{"compound": "O interstitial in low-density amorphous InGaZnO4 (4.75 g/cm³)", "system": "at a site where it rests at charge 0 as a peroxide ion, with O bonded to Ga at 1.86 Å, and O bonded to Zn at 1.97 Å, In at 2.14 Å", "method": "hybrid DFT (HSE06)", "remark": "a learned potential made the glass; not checked against measurements, and a related check on crystals missed; a single hole may be bound too weakly; one site in one model", "transition level ε(−/0) measured down from the CBM [eV]": 0.56, "transition level ε(2−/−) measured down from the CBM [eV]": 1.29, "transition level ε(−/0) measured from the VBM [eV]": 2.01, "transition level ε(2−/−) measured from the VBM [eV]": 1.28}